Calculated properties

Compound, Symmetry, measured, Functional, Result
monoclinic K₂NiCoCl₆ (potassium nickel cobalt chloride), No. 14, -, r²SCAN+U+rVV10, calculated density 3.06 g/cm3; ΔE vs. competing phases 28 meV atom⁻¹
LiMnGaAs2, P-4m2, -, r²SCAN, calculated density 4.63 g/cm3; cohesive energy 3.20 eV/atom
hexagonal Li₂S (lithium sulfide), No. 194, "Li2S (Fm-3m): cohesive energy 3.59 eV per atom (heats of formation); Li2S (cubic, Fm-3m): density 1.64 g/cm³ (298 K)", r²SCAN, calculated density 1.80 g/cm3; ΔE vs. competing phases 139 meV atom⁻¹; cohesive energy 3.41 eV/atom
cubic Zr₂WSn intermetallic, No. 216, -, r²SCAN, calculated density 10.22 g/cm3; ΔE vs. competing phases 514 meV atom⁻¹; cohesive energy 5.59 eV/atom
tetragonal ZrO₂ (zirconium oxide), No. 129, "ZrO2 (monoclinic, P21/c): cohesive energy 7.63 eV per atom (atomization enthalpy at 298 K, thermochemical cycle); ZrO2 (phase not stated): density 6.1 g/cm³ (ceramic, hot isostatically pressed)", PBE, calculated density 6.38 g/cm3; ΔE vs. competing phases 208 meV atom⁻¹; cohesive energy 7.36 eV/atom
SrCa2Tl, I-4, -, PBE, calculated density 3.99 g/cm3; ΔE vs. competing phases 35 meV atom⁻¹; cohesive energy 2.10 eV/atom; D(E_F) 0.93 per eV per atom
monoclinic Li₃Ti₄O₉ (lithium titanium oxide), No. 8, -, r²SCAN, calculated density 3.68 g/cm3; ΔE vs. competing phases 20 meV atom⁻¹; cohesive energy 6.09 eV/atom; D(E_F) 0.22 per eV per atom
RbKSiF6, P63mc, -, r²SCAN, calculated density 3.35 g/cm3; ΔE vs. competing phases 0 meV atom⁻¹; cohesive energy 4.70 eV/atom
CeCoGa, P-62m, -, PBE, calculated density 8.32 g/cm3; ΔE vs. competing phases 66 meV atom⁻¹; cohesive energy 4.50 eV/atom; D(E_F) 1.19 per eV per atom
monoclinic NaFe₂O₃ (sodium iron oxide), No. 8, -, r²SCAN+U, calculated density 4.82 g/cm3; ΔE vs. competing phases 52 meV atom⁻¹; D(E_F) 0.37 per eV per atom
orthorhombic NaCuCl₃ (sodium copper chloride), No. 62, -, r²SCAN, calculated density 3.05 g/cm3; ΔE vs. competing phases 29 meV atom⁻¹; cohesive energy 3.03 eV/atom
monoclinic Y₂MnSi₂ (yttrium manganese silicide), No. 12, -, r²SCAN, calculated density 4.75 g/cm3; ΔE vs. competing phases -27 meV atom⁻¹; cohesive energy 4.94 eV/atom; D(E_F) 0.14 per eV per atom
hexagonal F₃Sb, No. 173, "F3Sb (orthorhombic, Ama2): density 4.379 g/cm³ (294 K)", r²SCAN+D3, calculated density 4.35 g/cm3; ΔE vs. competing phases 38 meV atom⁻¹
monoclinic NiO₅SiTi, No. 9, -, r²SCAN+U, calculated density 3.98 g/cm3
CsYbCl3, Pm-3m, -, PBE, calculated density 4.16 g/cm3; ΔE vs. competing phases -15 meV atom⁻¹; cohesive energy 3.58 eV/atom
orthorhombic KAuS (potassium gold sulfide), No. 63, -, rev-vdW-DF2, calculated density 5.48 g/cm3